First-principles data

HF-induced Ge-Ge bond breaking in GeH₂(GeH₃)-GeH₃ (a germanium cluster model) in water, 1 explicit waters beyond the reactants, c(etchant) = 1 mol/L, direct, no adduct by PBE0-D3(BJ)/SMD//B3LYP-D4 (remark: this method missed its lab check) -> ΔG(separated reactants → reactant complex) at 25 °C 22.4 kJ mol⁻¹, Gibbs energy of the transition state relative to the separated reactants (Ge-F forming, Ge-Ge breaking and H transfer, 25 °C) 199.4 kJ mol⁻¹, ΔG of the product complex vs. separated reactants (25 °C) 40.1 kJ mol⁻¹
GaP, mercury atom occupying a gallium lattice site (Hg_Ga), ground-state structure at each charge state q by r²SCAN (remark: not checked against measurements) -> isotropic elastic dipole in charge state -1 with the Fermi level at the VBM (positive for lattice expansion) 4.5 eV